Computed values

Crystal	Space group	Method	Result
Al4PAs2Sb	Cm	PET-OMAD-S (machine-learned potential)	elastic Debye temperature 354.5 K
CaPbTi2O6	P4/mmm	GGA-PBEsol	volume 11.7 Å³ per atom
SnWO5	Pmn21	TPSS	mean electron effective mass 0.59 electron masses
Pb3Hg2ZnTe6	P3m1	GGA-PBE	hole mass (harmonic mean over directions) 0.222 m_e